Simulation summary

RPBE on rescaled rev-vdW-DF2 geometries predicts that Si_Ru in the outermost atomic layer of Ru(0001) (remark: the same calculation in rev-vdW-DF2 missed its lab check on pure metals) has an E_f(Si_Ru) with respect to solid Si and Ru of -1.51 eV and a seg. energy (ref. like site at depth 4.2 Å, negative favors this site) of -1.17 eV.